Computed values

Crystal & Symmetry & Theory & Hole mass (harmonic mean over directions) [m_e] \\
\hline
P4O2S2TeSe & Cm & r²SCAN+D3(BJ) & 0.408 \\